Simulation summary

At the HSE06, on r²SCAN's cells level, Ca3BN3 in No. 123 shows a HSE06 bandgap pressure coefficient dE_g/dP of 1.4 meV per GPa and a derivative of the HSE06 energy gap with respect to the logarithm of the volume of -0.12 eV.